1. CoPt2Ni (space group Cmmm): DFT (LDA) (remark: doubtful: it includes the strain energy of another functional's geometry) ΔE_f -0.05 eV/atom
2. SbB₂N₃ (space group Fmm2): rev-vdW-DF2 ΔE_f -0.21 eV/atom
3. rock-salt ZrC: DFT (LDA) ΔE_f -0.94 eV/atom [observed: formation enthalpy -47.7 kcal/mol (298 K)]
4. Fe₂PtNi (space group Pmm2): DFT-PBEsol ΔE_f -0.13 eV/atom
5. W₂GeSiO₈ (space group Cmm2): DFT-PBE ΔE_f -1.85 eV/atom
6. WMn (space group Cmmm): DFT-PBEsol (remark: doubtful: it includes the strain energy of another functional's geometry) ΔE_f 0.14 eV/atom
7. TaWS₃Se (space group P3m1): r²SCAN+rVV10 (remark: doubtful: it includes the strain energy of another functional's geometry) ΔE_f -1.01 eV/atom
8. TaWMo₂N₄ (space group Pmm2): DFT-PBEsol (remark: doubtful: it includes the strain energy of another functional's geometry) ΔE_f -0.70 eV/atom
9. Cr₂FeRuN (space group P4/mmm): SevenNet-l3i5 (machine-learned potential) ΔE_f -0.15 eV/atom
10. AuAg₂Sn (space group Fm3̄m): DFT-PBEsol ΔE_f -0.01 eV/atom
11. Sr₂AlVO₆ (space group Fm3̄m): TPSS (remark: doubtful: it includes the strain energy of another functional's geometry) ΔE_f -2.92 eV/atom
12. CuSiO3 (space group Pmn21): DFT-r2SCAN (remark: doubtful: it relaxed to a cell whose proportions differ from the given one's by over 8%) ΔE_f -1.83 eV/atom
13. TlCrSe₂O₈ (space group C2/m): PBE+U ΔE_f -1.42 eV/atom
14. Bi₂O₂Te (space group I4/mmm): DFT-PBE ΔE_f -0.87 eV/atom
15. WSnS₄ (space group I4̄): DFT-PBEsol ΔE_f -0.42 eV/atom
16. VSnSe4 (space group P2/m): PBE+D3(BJ) ΔE_f -0.45 eV/atom
17. Ni₃Al₇ (space group Im3̄m): MACE-MPA-0 (machine-learned potential) ΔE_f -0.45 eV/atom
18. In₆P₄SbAs (space group Cm): DFT-PBEsol ΔE_f -0.16 eV/atom
19. YScLa₂O₆ (space group P2₁/c): DFT-PBE (remark: doubtful: it includes the strain energy of another functional's geometry) ΔE_f -3.48 eV/atom
20. NbSi₃C₂Ge₂ (space group Cmm2): rev-vdW-DF2 (remark: doubtful: it includes the strain energy of another functional's geometry) ΔE_f 0.28 eV/atom
21. Tl₃BiSe₃ (space group R3m): DFT-r2SCAN ΔE_f -0.43 eV/atom
22. Ge3Si (space group P-6m2): DFT-PBE ΔE_f 0.03 eV/atom
23. Mn₂PCl (space group P6̄m2): MACE-MPA-0 (machine-learned potential) ΔE_f -0.40 eV/atom
24. Sr₂TiSnO₆ (space group P4/mmm): DFT-PBE ΔE_f -2.64 eV/atom